DFT results

According to DFT-r2SCAN, Ba3MgGeN4 [Pnna] has a modulus of elasticity in shear of 32.5 GPa, an elastic modulus of 84.6 GPa, a Poisson ratio of 0.30, a theoretical density of 5.63 g cm⁻³, a hydrostatic bulk modulus of 70.1 GPa and an A^U of 0.73.
At the DFT-r2SCAN level, orthorhombic intermetallic Ba$_{12}$SrAu$_{5}$ [No. 71] shows a magnetic moment at the Sr site of -0.08 μ_B.
At the r2SCAN+U level, KNiGa2(PO4)3·2H2O [C2/c] shows an elastic constant C$_{46}$ of 2.4 GPa.
At the DFT-r2SCAN level, La2Au2Zn [C2/m] shows a formation energy from the elements of -0.76 eV/atom.
According to DFT-r2SCAN, Ti4Mo5 [C2/m] has a first-neighbor distance r(Mo–Mo) of 2.58 angstrom and a shortest Ti–Mo bond length of 2.68 angstrom.
At the DFT-r2SCAN level, cubic intermetallic HfRuRhIn [No. 216] shows a bulk modulus B$_{0}$ of 199 GPa.
According to DFT-r2SCAN, tetragonal intermetallic Ni$_{2}$IrPd [No. 123] has a N(E$_{F}$) including spin-orbit coupling of 0.87 per eV per atom.
At the DFT-r2SCAN level, Na5RhO4 [C2/m] shows a shortest Rh–O bond length of 1.98 angstrom and a shortest Na–O bond length of 2.23 angstrom.
According to DFT-r2SCAN, tetragonal intermetallic ThPd$_{5}$Cu$_{2}$ [No. 139] has an interband ε$_{2}$ at 0.5 eV of 21, an interband ε$_{2}$ at 0.75 eV of 31, an interband ε$_{2}$ at 1 eV of 36, an interband ε$_{2}$ at 1.25 eV of 45, an interband ε$_{2}$ at 1.5 eV of 39 and an interband ε$_{2}$ at 2 eV of 26.
At the DFT-r2SCAN level, orthorhombic intermetallic Ca$_{2}$Au$_{3}$In [No. 69] shows a calculated electronic band gap E$_{g}$ with SOC included of 0.00 eV.
At the DFT-r2SCAN level, tetragonal lanthanum gold zinc silicide LaAu$_{2}$ZnSi [No. 119] shows a shortest Au–Si bond length of 2.53 angstrom, a shortest Au–Zn bond length of 2.53 angstrom and a shortest La–Au bond length of 3.40 angstrom.
At the r2SCAN+rVV10 level, monoclinic Np$_{2}$H$_{2}$BrCl$_{3}$ [No. 6] shows an energy above the convex hull of 0.0 meV/atom, a cohesive energy of 4.30 eV/atom, a theoretical density of 6.30 g cm⁻³ and a formation enthalpy with spin-orbit coupling of -1.751 eV/atom.